DFT results

Calculations on BaFe2Se4 in I4/m with hybrid DFT (HSE06) yield a calculated Eg^dir of 2.25 eV.
Calculations on CaB2C2 in I4/mcm with hybrid DFT (HSE06) yield a calculated Eg^dir of 1.68 eV.
Calculations on Cs2ZrBiAs in C2/m with hybrid DFT (HSE06) yield a calculated Eg^dir of 0.92 eV.
With hybrid DFT (HSE06), we obtain for Zr3Pt3As4 in I-43d a calculated Eg^dir of 1.74 eV.
Calculations on Rb2PdF6 in Fm-3m with hybrid DFT (HSE06) yield a calculated Eg^dir of 4.78 eV, a mass density of 3.91 g/cm³ and an E_compound − E_competing phases of -111 meV/atom.
Calculations on LiTiPtIn in F-43m with hybrid DFT (HSE06) yield a calculated Eg^dir of 1.95 eV.
Calculations on Pd5Br2Cl8 in C2/m with hybrid DFT (HSE06) yield a calculated Eg^dir of 2.09 eV.
Calculations on LiSrN in P4_2/mmc with hybrid DFT (HSE06) yield a calculated Eg^dir of 1.74 eV.
Calculations on SrMg2Al2N4 in Cm with hybrid DFT (HSE06) yield a calculated Eg^dir of 3.84 eV and a mass density of 3.70 g/cm³.
With DFT (r2SCAN), we obtain for NaFeCr2O8 in C2/m a calculated Eg^dir of 1.67 eV.
With DFT (r2SCAN), we obtain for Ag2Cr3NbS8 in C2 a calculated Eg^dir of 0.17 eV.
With hybrid DFT (HSE06), we obtain for LiBrF6 in Fm-3m a calculated Eg^dir of 5.32 eV.
Calculations on LiVF3 in R-3 with hybrid DFT (HSE06) yield a calculated Eg^dir of 4.42 eV and a mass density of 3.47 g/cm³.
Calculations on LaCuSe2 in P2_1/c with DFT (r2SCAN) yield a calculated Eg^dir of 1.20 eV.
With hybrid DFT (HSE06), we obtain for Tl2InBr3 in Cmcm a calculated Eg^dir of 2.29 eV.
With r²SCAN+U, we obtain for Pb2FeOsO6 in I4/m a calculated Eg^dir of 0.86 eV.